Calculated properties

Within PET-MAD-S 1.6+D3(BJ) (machine-learned potential), tetrarooseveltite (bismuth orthoarsenate) (-1% biaxial strain in the (001) plane) is found to have an E_strained − E_unstrained of 2.210 meV/atom and a mean in-plane stress σ∥ (positive = tensile) of -2.883 GPa.
Within DFT-PBE, SnC3O8 in Cmmm (remark: doubtful: the gap is so narrow that the bands may be inverted) is found to have a mh* (harmonic average over directions) of 0.692 m_0.